DFT results

Calculations on AgF₄Rh (Cmmm, #65) with r²SCAN yield a slope of Eg versus pressure of -23.1 meV/GPa, a calculated volume deformation potential of the band gap aV of 1.16 eV, a calculated slope of the minimum direct gap vs. ln(V/V0) of 0.76 eV and a K of 50.1 GPa.

With r²SCAN, we obtain for CuLa₂PmS₅ (Cmc2₁, #36) a cell volume per atom of 22.6 A^3/atom.

Calculations on BrCr₂O₄P (P2₁/c, #14) with r2SCAN+U yield a dNN(P–O) of 1.49 Å, a dNN(Cr–O) of 1.97 Å and a dNN(Cr–Br) of 2.58 Å.

Calculations on NaLaCu2F8 (I422) with r²SCAN yield a mh* (ab plane) of 31 m0.

With r²SCAN, we obtain for Ba₃InPt₃ (C2/m, #12) an In 5p electron count per atom (filled states) of 2.2 and an In 5p-band center vs. EF (occupied states) of -3.07 eV.

With r²SCAN, we obtain for GeNbNi (I4/mmm, #139) an absorption cross section per particle volume (C_abs/V) for a small sphere immersed in water, 400 to 700 nm of 11 μm²/μm³ and an absorption cross section per particle volume (C_abs/V) for a small sphere immersed in water, 700 to 1350 nm of 4.2 μm²/μm³.

Calculations on Co₂F₁₆Sr₅ (Ccce, #68) with r2SCAN+U yield a formation enthalpy of -3.52 eV atom⁻¹.

With r²SCAN, we obtain for MoGa12Al6 (R-3) an unscreened intraband plasma energy of 4.69 eV, a smallest principal value of unscreened ħω_p of 4.51 eV, a lowest volume plasmon energy Ep of 14.65 eV, a plasmonic quality factor −ε1/ε2 at 633 nm of 0.44, a solar absorptance αs (opaque) of 27 % and a visible light transmittance of a 10 nm film of 11 %.

Calculations on CuPt₄Sb₃Sr₂ (P-4m2, #115) with r²SCAN yield an interband ε2 at 0.5 eV of 41, an interband ε2 at 0.75 eV of 24, an interband ε2 at 1 eV of 16, an interband ε2 at 1.25 eV of 16, an interband ε2 at 1.5 eV of 16 and an interband ε2 at 2 eV of 12.

With r2SCAN+rVV10, we obtain for C₇H₉ClN₄O₂ (P-1, #2) an elastic tensor component C45 of -0.5 GPa, an elastic tensor component C46 of -1.7 GPa and an elastic tensor component C56 of 0.3 GPa.

Calculations on GeO₁₂Rb₂W₃ (C2, #5) with r²SCAN yield a ⟨q_Bader⟩(Rb) of 0.92 e, a ⟨q_Bader⟩(Ge) of 2.63 e, a ⟨q_Bader⟩(W) of 3.14 e and a ⟨q_Bader⟩(O) of -1.16 e.

With r²SCAN, we obtain for Cu2FeInS4 (I-42m) a B0 of 80 GPa.